Computed values

At the r2SCAN+rVV10 level, cubic CdSe(110) on top of GaSb(110) shows a VBO (CdSe relative to GaSb) of -1.33 eV.